Simulation summary

compound	functional	remark	result
C in place of one N atom 0.8 Å below the N-terminated ε-TaN(10-11) surface	rev-vdW-DF2	this method missed its lab check on pure metals	substitution energy (C taken from gaseous CH4 minus 2 H2, N returned to gaseous NH3 minus 3/2 H2) 2.19 eV
B substituting for one Si atom at a depth of 4.5 Å in Mo/Si-terminated tetragonal MoSi2(110)	rev-vdW-DF2	this method missed its lab check on pure metals	E_subst for B replacing Si, with μ(B) = E(BH3, gas) − (3/2)E(H2, gas) and μ(Si) = E(solid Si) per atom 0.59 eV